First-principles data

MACE-MPA-0 (machine-learned potential) run on Li2Ag (R3m) (remark: without LO-TO splitting) finished: top zone-centre optical mode = 323 cm^-1
MACE-MPA-0 (machine-learned potential) run on MgScPtSi (P63mc) (remark: without LO-TO splitting) finished: top zone-centre optical mode = 332 cm^-1
SevenNet-l3i5 (machine-learned potential) run on PdNiGe2 (Pmn21) (remark: without LO-TO splitting) finished: top zone-centre optical mode = 241 cm^-1
PBE run on CaMgC4 (Cm) (remark: without LO-TO splitting) finished: top zone-centre optical mode = 1881 cm^-1
MACE-MPA-0 (machine-learned potential) run on MnSiSb2 (P3m1) (remark: doubtful: it relaxed to a cell whose proportions differ from the given one's by over 8%; without LO-TO splitting) finished: top zone-centre optical mode = 310 cm^-1
PBE run on TiMoGe2 (P-6m2) (remark: without LO-TO splitting) finished: top zone-centre optical mode = 308 cm^-1
PBE run on PdPtSi2 (Pmn21) (remark: without LO-TO splitting) finished: top zone-centre optical mode = 387 cm^-1
MACE-MPA-0 (machine-learned potential) run on HfVO4 (P-421m) (remark: without LO-TO splitting) finished: top zone-centre optical mode = 757 cm^-1
PET-OMat-S (machine-learned potential) run on Ru2PtNi (P3m1) (remark: without LO-TO splitting) finished: top zone-centre optical mode = 271 cm^-1
PET-OMat-S (machine-learned potential) run on Co3Ag (Pmmn) (remark: without LO-TO splitting) finished: top zone-centre optical mode = 245 cm^-1
PET-OMat-S (machine-learned potential) run on AuCuSn2 (Imm2) (remark: without LO-TO splitting) finished: top zone-centre optical mode = 213 cm^-1
PBEsol run on YSc2AlN4 (Cm) (remark: without LO-TO splitting) finished: top zone-centre optical mode = 643 cm^-1
SevenNet-0 (machine-learned potential) run on Mn3FeTe4 (P-3m1) (remark: without LO-TO splitting) finished: top zone-centre optical mode = 156 cm^-1
PBE run on TiPtSiGe (Pmc21) (remark: without LO-TO splitting) finished: top zone-centre optical mode = 373 cm^-1
MACE-MPA-0 (machine-learned potential) run on AuGaTe2 (R3m) (remark: without LO-TO splitting) finished: top zone-centre optical mode = 197 cm^-1
PBE run on Ni2GaAs (Pmc21) (remark: without LO-TO splitting) finished: top zone-centre optical mode = 267 cm^-1